Computed values

AlInAs2(112) [zincblende (110)] on top of InGaN2(100) [wurtzite (11-20)] / r2SCAN+rVV10 / work of separation W_sep 1.48 J/m^2 / minimum atom–atom distance between film and substrate 1.87 Å / interface dipole potential 0.771 eV
LaMg3(110) on top of La2SiO5(100), fit 2 / r2SCAN+rVV10 (remark: this method failed a lab check: work of separation) / work of separation W_sep 1.10 J/m^2
P-31m PbSb2O6(11-20) on Fd-3m Si(110), fit 2 / r2SCAN+rVV10 / work of separation W_sep 2.89 J/m^2 / minimum atom–atom distance between film and substrate 1.65 Å / interface dipole potential -0.197 eV
P4/nmm LaOBr(001) on I4/mmm Ca4As2O(001) / r2SCAN+rVV10 / work of separation W_sep 0.262 J/m^2 / minimum atom–atom distance between film and substrate 3.30 Å / interface dipole potential -0.119 eV
Bi2GeO5(100) on top of ZnSe(110) / r2SCAN+rVV10 / work of separation W_sep 0.974 J/m^2 / minimum atom–atom distance between film and substrate 1.95 Å / interface dipole potential -0.587 eV
P43212 SiO2(100) on P63mc CdSe(0001)A / r2SCAN+rVV10 / work of separation W_sep 1.75 J/m^2 / minimum atom–atom distance between film and substrate 2.15 Å / interface dipole potential 2.87 eV
Ta2N(10-10) on top of BaS(100) / r2SCAN+rVV10 (remark: this method failed a lab check: work of separation) / work of separation W_sep 1.34 J/m^2
Fm-3m Pt(100) on I4/mmm Sr3Ti2O7(001), fit 2 / r2SCAN+rVV10 (remark: this method failed a lab check: work of separation) / work of separation W_sep 1.41 J/m^2
Sb2Te3(0001) on top of InP(111)B / r2SCAN+rVV10 / work of separation W_sep 0.359 J/m^2 / minimum atom–atom distance between film and substrate 3.53 Å / interface dipole potential -0.882 eV
Pnma YAlO3(100) on Fm-3m Rb2SnCl6(110) / r2SCAN+rVV10 / work of separation W_sep 0.538 J/m^2 / minimum atom–atom distance between film and substrate 2.73 Å / interface dipole potential 0.0346 eV
Ti2AlC(0001) on top of MgGeAs2(100) / r2SCAN+rVV10 (remark: this method failed a lab check: work of separation) / work of separation W_sep 3.35 J/m^2
R-3m NaTmS2(0001) on P63mc ZnO(0001)A / r2SCAN+rVV10 / work of separation W_sep 1.51 J/m^2 / minimum atom–atom distance between film and substrate 2.13 Å / interface dipole potential -2.96 eV
cubic ZnS(110) on top of cubic GaN(110) / r2SCAN+rVV10 / work of separation W_sep 0.930 J/m^2 / minimum atom–atom distance between film and substrate 2.03 Å / interface dipole potential 0.453 eV
BeO(10-10) on top of Bi2O2Te(103) / r2SCAN+rVV10 / work of separation W_sep 1.15 J/m^2 / minimum atom–atom distance between film and substrate 1.65 Å / interface dipole potential 0.507 eV
NaCl(100) on top of BaTe3(100), fit 2 / r2SCAN+rVV10 / work of separation W_sep 0.177 J/m^2 / minimum atom–atom distance between film and substrate 3.13 Å / interface dipole potential -0.143 eV
F-43m LiZnN(110) on Fd-3m Si(111) / r2SCAN+rVV10 / work of separation W_sep 2.28 J/m^2 / minimum atom–atom distance between film and substrate 1.78 Å / interface dipole potential -2.44 eV
P42/nmc HgI2(001) on P-3m1 Er2O2Se(0001) / r2SCAN+rVV10 / work of separation W_sep 0.259 J/m^2 / minimum atom–atom distance between film and substrate 3.29 Å / interface dipole potential -0.114 eV
PtGe(011) on top of Ru(10-10) / r2SCAN+rVV10 / work of separation W_sep 3.32 J/m^2 / minimum atom–atom distance between film and substrate 2.36 Å / contact potential difference 0.00454 eV
PbSe(110) on top of cubic ZnS(110) / r2SCAN+rVV10 / work of separation W_sep 0.370 J/m^2 / minimum atom–atom distance between film and substrate 2.50 Å / interface dipole potential -0.924 eV
LaSn3(111) on top of Tm(0001) / r2SCAN+rVV10 / work of separation W_sep 2.44 J/m^2 / minimum atom–atom distance between film and substrate 3.16 Å / contact potential difference 0.201 eV
ZnO(0001)A on top of Ho2O2Se(0001) / r2SCAN+rVV10 / work of separation W_sep 2.06 J/m^2 / minimum atom–atom distance between film and substrate 2.00 Å / interface dipole potential 1.07 eV
hexagonal C(0001) on top of Cu(111) / r2SCAN+rVV10 / work of separation W_sep 0.455 J/m^2 / minimum atom–atom distance between film and substrate 2.89 Å / contact potential difference -0.402 eV
GaSb(100) on top of Ba3TiS5(001) / r2SCAN+rVV10 / work of separation W_sep 0.838 J/m^2 / minimum atom–atom distance between film and substrate 2.20 Å / interface dipole potential 1.52 eV
rhombohedral InSe(0001) on top of c-BN(110) / r2SCAN+rVV10 / work of separation W_sep 0.341 J/m^2 / minimum atom–atom distance between film and substrate 3.17 Å / interface dipole potential -0.180 eV